Calculated properties

Q: What does r2SCAN+rVV10 give for Pa2O2SeS2 (R-3m)?
A: The field gradient Vzz (Pa) is 66.8 ×10²¹ V/m², the field gradient's asymmetry (Pa) is 0.00, the field gradient Vzz (O) is -2.60 ×10²¹ V/m², the field gradient's asymmetry (O) is 0.00, the quadrupole coupling size (O) is 1.61 MHz and the highest NQR line (O) is 0.483 MHz.

Q: What does r²SCAN give for rhombohedral Sc8OS3 (#166)?
A: The field gradient Vzz (O) is 0.02 ×10²¹ V/m², the field gradient Vzz (S) is -2.54 ×10²¹ V/m², the field gradient's asymmetry (S) is 0.11, the quadrupole coupling size (S) is 4.27 MHz and the highest NQR line (S) is 2.14 MHz.

Task: estimate the r²SCAN result for monoclinic KTlW2O8 (#15).
Answer: field gradient Vzz (K) -0.73 ×10²¹ V/m², field gradient's asymmetry (K) 0.54, quadrupole coupling size (K) 1.06 MHz, highest NQR line (K) 0.554 MHz, field gradient Vzz (Tl) 16.9 ×10²¹ V/m² and field gradient's asymmetry (Tl) 0.26

Q: What does r2SCAN+U give for trigonal LaCrMoO6 (#163)?
A: The field gradient Vzz (La) is -5.66 ×10²¹ V/m², the field gradient's asymmetry (La) is 0.00, the quadrupole coupling size (La) is 28.2 MHz, the highest NQR line (La) is 6.04 MHz, the field gradient Vzz (Cr) is -0.028 ×10²¹ V/m² and the field gradient's asymmetry (Cr) is 0.00.

Task: estimate the r²SCAN result for monoclinic YMg11In (#12).
Answer: field gradient Vzz (Y) 2.89 ×10²¹ V/m², field gradient's asymmetry (Y) 0.65, field gradient Vzz (In) -4.88 ×10²¹ V/m², field gradient's asymmetry (In) 0.09, quadrupole coupling size (In) 91.2 MHz and highest NQR line (In) 15.2 MHz

Q: What does r²SCAN give for orthorhombic Pd3Ag2Zn (#65)?
A: The field gradient Vzz (Zn) is -0.19 ×10²¹ V/m², the field gradient's asymmetry (Zn) is 0.78, the quadrupole coupling size (Zn) is 0.551 MHz and the highest NQR line (Zn) is 0.151 MHz.

Q: What does r2SCAN+rVV10 give for rhombohedral PtTe (#166)?
A: The field gradient Vzz (Te) is -19.4 ×10²¹ V/m² and the field gradient's asymmetry (Te) is 0.00.

Q: What does r2SCAN+rVV10 give for monoclinic PtS2Cl8 (#14)?
A: The field gradient Vzz (S) is -25.5 ×10²¹ V/m², the field gradient's asymmetry (S) is 0.42, the quadrupole coupling size (S) is 42.9 MHz and the highest NQR line (S) is 22.0 MHz.

Task: estimate the r2SCAN+rVV10 result for monoclinic C7H4AgNO2S2 (#14).
Answer: field gradient Vzz (Ag) -15.9 ×10²¹ V/m², field gradient's asymmetry (Ag) 0.75, field gradient Vzz (N) 5.51 ×10²¹ V/m², field gradient's asymmetry (N) 0.06, quadrupole coupling size (N) 2.72 MHz and highest NQR line (N) 2.08 MHz

Q: What does r²SCAN give for tetragonal Sc2MgCu (#123)?
A: The field gradient Vzz (Sc) is 0.18 ×10²¹ V/m², the field gradient's asymmetry (Sc) is 0.00, the quadrupole coupling size (Sc) is 0.953 MHz, the highest NQR line (Sc) is 0.204 MHz, the field gradient Vzz (Mg) is -0.73 ×10²¹ V/m² and the field gradient's asymmetry (Mg) is 0.00.

Q: What does r²SCAN give for orthorhombic ZnCrTiS4 (#74)?
A: The field gradient Vzz (Zn) is 0.54 ×10²¹ V/m², the field gradient's asymmetry (Zn) is 0.41, the quadrupole coupling size (Zn) is 1.59 MHz, the highest NQR line (Zn) is 0.462 MHz, the field gradient Vzz (Cr) is -0.52 ×10²¹ V/m² and the field gradient's asymmetry (Cr) is 0.47.

Task: estimate the r²SCAN result for hexagonal CeNiIn (#189).
Answer: field gradient Vzz (In) -3.21 ×10²¹ V/m², field gradient's asymmetry (In) 0.57, quadrupole coupling size (In) 60.0 MHz and highest NQR line (In) 9.73 MHz

Q: What does r2SCAN+rVV10 give for Rb2Mn3Se4 (Ibam)?
A: The field gradient Vzz (Rb) is 1.24 ×10²¹ V/m², the field gradient's asymmetry (Rb) is 0.82, the quadrupole coupling size (Rb) is 3.99 MHz, the highest NQR line (Rb) is 2.21 MHz, the field gradient Vzz (Se) is -6.31 ×10²¹ V/m² and the field gradient's asymmetry (Se) is 0.18.

Task: estimate the r2SCAN+rVV10 result for hexagonal ScHBrCl (#186).
Answer: field gradient Vzz (Sc) 1.94 ×10²¹ V/m², field gradient's asymmetry (Sc) 0.00, quadrupole coupling size (Sc) 10.3 MHz, highest NQR line (Sc) 2.21 MHz, field gradient Vzz (H) -0.56 ×10²¹ V/m² and field gradient's asymmetry (H) 0.00

Task: estimate the r²SCAN result for orthorhombic NiGeTe (#31).
Answer: field gradient Vzz (Ni) -1.12 ×10²¹ V/m², field gradient's asymmetry (Ni) 0.42, quadrupole coupling size (Ni) 4.41 MHz, highest NQR line (Ni) 2.27 MHz, field gradient Vzz (Ge) 10.4 ×10²¹ V/m² and field gradient's asymmetry (Ge) 0.59

Task: estimate the r²SCAN result for Ba2Rh3 (Cmce).
Answer: field gradient Vzz (Ba) -9.41 ×10²¹ V/m², field gradient's asymmetry (Ba) 0.75, quadrupole coupling size (Ba) 53.7 MHz and highest NQR line (Ba) 29.3 MHz